Computed values

Formula  Space group  Case  Method  Remark  Zero-field splitting D (spin-spin part only) [MHz]  Size of the zero-field splitting E (spin-spin part only) [MHz]
4H-SiC  P63mc  vacancy of C next to a vacancy of Si, 4H polytype, charge +1, spin 3/2, on the hexagonal site of C and the hexagonal site of Si, about C3v symmetry  PBEsol on HSE06 geometries  such values missed their lab check; a state with opposed spins is lower; not HSE06's ground state; not a gapped ground state in this method; not corrected for spin contamination  1191  0.00